DFT results

formula & symmetry & case & method & result \\
\hline
MnPd2Ga & P4/mmm, tetragonal & neutral Pd-on-Mn antisite, supercell of 32 atoms & HSE06 & density of states within about 0.4 eV of the Fermi energy 0.259 states/eV per atom; electron spin polarization in an energy window around E_F -12.29 %; net spin magnetization integrated over the cell 32.33 Bohr magnetons; largest single-site spin moment (m_max) 4.407 Bohr magnetons \\
GePTe3 & P2_1/m, monoclinic & - & LDA & density of states within about 0.4 eV of the Fermi energy 0.471 states/eV per atom \\
LaIrAl2 & R3m, rhombohedral & - & HSEsol & density of states within about 0.4 eV of the Fermi energy 0.544 states/eV per atom \\
Ti8MoSi3C3 & P1 & close pair & LDA & density of states within about 0.4 eV of the Fermi energy 0.563 states/eV per atom \\